Calculated properties

Q: What does PBEsol give for Fe2CoPt3 [Cmmm]?
A: The electronic density of states near the Fermi level (within about 0.4 eV) is 0.907 states/eV per atom, the spin polarization near the Fermi level is -44.33 %, the isotropic shear modulus μ (Hill approximation) is 112.6 GPa, the Hill-averaged Young's modulus is 291.6 GPa, the maximum spin magnetic moment on a single atom is 3.009 Bohr magnetons and the Poisson's ratio νH in the Hill approximation is 0.295.

Q: What does r²SCAN+SOC give for Bi at the As position in famatinite-type Cu₃AsSe₄ (substitution level 1/4)?
A: The electronic density of states near the Fermi level (within about 0.4 eV) is 0.416 states/eV per atom.

Q: What does r²SCAN+D3(BJ) give for neutral antisite Cu on the Y sublattice (next to 2 Cu and 5 Pd) in orthorhombic Y₄Pd₃Cu [Pmm2, No. 25] (32 atoms per supercell)?
A: The electronic density of states near the Fermi level (within about 0.4 eV) is 0.647 states/eV per atom.

Task: estimate the HSE12s+SOC result for tetragonal BaAuAl₆ [P4/mmm, No. 123].
Answer: electronic density of states near the Fermi level (within about 0.4 eV) 0.229 states/eV per atom

Q: What does PBEsol give for HfTi5N6 [P4/mmm]?
A: The electronic density of states near the Fermi level (within about 0.4 eV) is 0.405 states/eV per atom.

Q: What does PBEsol give for monoclinic Zr₂Ni₄GaSb [C2/m, No. 12]?
A: The electronic density of states near the Fermi level (within about 0.4 eV) is 0.560 states/eV per atom.

Q: What does AM05 give for Mg at the Zn position in tetragonal SrCa₂Zn₂ [P4/mbm, No. 127] (substitution level 1/12)?
A: The electronic density of states near the Fermi level (within about 0.4 eV) is 0.796 states/eV per atom.

Task: estimate the HISS result for C at the P position (6-fold site) in hexagonal TiCo₆P₄ [P6̄m2, No. 187] (substitution level 1/12).
Answer: electronic density of states near the Fermi level (within about 0.4 eV) 0.269 states/eV per atom

Task: estimate the HSE06 result for a neutral Nb vacancy (site 2 of 2) in Nb2WMoSe8 [P3m1] (36-atom cell).
Answer: electronic density of states near the Fermi level (within about 0.4 eV) 0.293 states/eV per atom

Task: estimate the HISS result for Ti at the Mo position in A15 Mo₃Ir (substitution level 1/24).
Answer: electronic density of states near the Fermi level (within about 0.4 eV) 0.742 states/eV per atom

Task: estimate the HSE03 result for orthorhombic Ge₅Si₄C [Imm2, No. 44].
Answer: electronic density of states near the Fermi level (within about 0.4 eV) 0.033 states/eV per atom

Q: What does BEEF-vdW give for As at the Si position in orthorhombic Zr₃SiC [Cmcm, No. 63] (with 16.7% arsenic)?
A: The electronic density of states near the Fermi level (within about 0.4 eV) is 0.607 states/eV per atom.

Task: estimate the r²SCAN result for neutral antisite Ni on the Cr sublattice in cubic ZrCrNi₄ [F4̄3m, No. 216] (24 atoms per supercell) (remark: not the ground state).
Answer: electronic density of states near the Fermi level (within about 0.4 eV) 0.861 states/eV per atom, spin polarization near the Fermi level -13.13 %, total spin magnetic moment of the cell 17.03 Bohr magnetons and maximum spin magnetic moment on a single atom 3.645 Bohr magnetons

Task: estimate the AM05 result for Ni3CuO [Pm-3m].
Answer: electronic density of states near the Fermi level (within about 0.4 eV) 1.083 states/eV per atom

Task: estimate the MVS result for tetragonal Hf₃RhCo₂ [P4/mmm, No. 123].
Answer: electronic density of states near the Fermi level (within about 0.4 eV) 0.634 states/eV per atom and spin polarization near the Fermi level 32.28 %

Task: estimate the r²SCAN result for a neutral vacancy on the Sr sublattice (site 1 of 2) in trigonal Sr₃NbFe₂O₉ [P3̄m1, No. 164] (45 atoms per supercell).
Answer: electronic density of states near the Fermi level (within about 0.4 eV) 0.096 states/eV per atom, spin polarization near the Fermi level 41.28 %, total spin magnetic moment of the cell 25 Bohr magnetons and maximum spin magnetic moment on a single atom 3.501 Bohr magnetons

Task: estimate the r²SCAN+SOC result for Cd at the Ag position (site 3 of 4) in triclinic Pd₃Ag₇ [P1̄, No. 2] (substitution level 1/21).
Answer: electronic density of states near the Fermi level (within about 0.4 eV) 0.277 states/eV per atom

Task: estimate the r²SCAN result for trigonal Mg₃Y₃CuZnGa [P3, No. 143].
Answer: electronic density of states near the Fermi level (within about 0.4 eV) 0.694 states/eV per atom

Q: What does HSE06 give for Pt at the Ni position in monoclinic Sc₂MnNi₂ [C2/m, No. 12] (substitution level 1/12)?
A: The electronic density of states near the Fermi level (within about 0.4 eV) is 0.478 states/eV per atom, the total spin magnetic moment of the cell is 0.023 Bohr magnetons and the maximum spin magnetic moment on a single atom is 4.055 Bohr magnetons.

Task: estimate the PBEsol result for W at the Hf position (site 1 of 3) in rhombohedral Hf₃VN₄ [R3̄m, No. 166] (with 5.56% tungsten).
Answer: electronic density of states near the Fermi level (within about 0.4 eV) 0.447 states/eV per atom

Q: What does GAM give for monoclinic Fe₂CuCo₂Pt₄ [C2/m, No. 12]?
A: The electronic density of states near the Fermi level (within about 0.4 eV) is 0.883 states/eV per atom, the spin polarization near the Fermi level is -64.26 % and the maximum spin magnetic moment on a single atom is 3.052 Bohr magnetons.

Q: What does MS-PBEl give for a neutral vacancy on the C sublattice (site 3 of 6) in trigonal ZrTaC₂ [P3m1, No. 156] (36 atoms per supercell)?
A: The electronic density of states near the Fermi level (within about 0.4 eV) is 0.229 states/eV per atom.

Task: estimate the r²SCAN result for a neutral vacancy on the Co sublattice (site 3 of 3) in orthorhombic IrCo₆Pt [Pmmm, No. 47] (32 atoms per supercell).
Answer: electronic density of states near the Fermi level (within about 0.4 eV) 0.931 states/eV per atom, spin polarization near the Fermi level -57.80 %, total spin magnetic moment of the cell 48.04 Bohr magnetons and maximum spin magnetic moment on a single atom 2.035 Bohr magnetons

Task: estimate the MGGAC result for orthorhombic TaTi₂Fe₃As₃ [Amm2, No. 38].
Answer: electronic density of states near the Fermi level (within about 0.4 eV) 0.674 states/eV per atom

Task: estimate the r²SCAN+SOC result for tetragonal CaIr₂Ge₂ [I4/mmm, No. 139].
Answer: electronic density of states near the Fermi level (within about 0.4 eV) 0.285 states/eV per atom

Q: What does HSE12s give for Co at the Nb position in hexagonal NbAu₂ [P6/mmm, No. 191] (substitution level 1/9)?
A: The electronic density of states near the Fermi level (within about 0.4 eV) is 0.352 states/eV per atom, the spin polarization near the Fermi level is -6.82 % and the maximum spin magnetic moment on a single atom is 2.140 Bohr magnetons.

Q: What does BEEF-vdW give for a neutral C interstitial defect in rhombohedral Ag₂Cu₃Al₂ [R3m, No. 160] (28 atoms per supercell)?
A: The electronic density of states near the Fermi level (within about 0.4 eV) is 0.303 states/eV per atom.

Task: estimate the OFR2 result for Nb6Zn7 [R-3m].
Answer: electronic density of states near the Fermi level (within about 0.4 eV) 0.658 states/eV per atom

Q: What does HSE06 give for trigonal NbW₂S₃Se₃ [P3m1, No. 156]?
A: The electronic density of states near the Fermi level (within about 0.4 eV) is 0.220 states/eV per atom.

Task: estimate the r²SCAN result for Si at the Al position (next to 8 Al and 2 Ga) in orthorhombic AlGa [Amm2, No. 38] (substitution level 1/15).
Answer: electronic density of states near the Fermi level (within about 0.4 eV) 0.357 states/eV per atom

Task: estimate the r²SCAN result for Ir at the Pt position in orthorhombic WPt₂ [Immm, No. 71] (substitution level 1/18).
Answer: electronic density of states near the Fermi level (within about 0.4 eV) 0.492 states/eV per atom

Task: estimate the vdW-DF3-opt1 result for NiAs-type TiSe.
Answer: electronic density of states near the Fermi level (within about 0.4 eV) 0.649 states/eV per atom